| Crystal | Case | Theory | Remark | Mean harmonic wavenumber weighted by IR intensity [1/cm] |
|---|---|---|---|---|
| hydroxylated α-cristobalite SiO2(101) (single silanols, 4.9 OH/nm²) | band of the antisymmetric C-H stretch of CH2 bonded to C and N (2 modes per cell) at the reacting site after the step O-SiMe3* + SiH2(NEt2)2 → O-SiH2(NEt2)* + SiMe3(NEt2) (earlier: SiMe3(NMe2) binds at O-H and loses NMe2 as HNMe2), slab model with a cell area of 1.6 nm² | rev-vdW-DF2 | such values missed their lab check in r2SCAN+rVV10; the product may have lower forms | 2983 |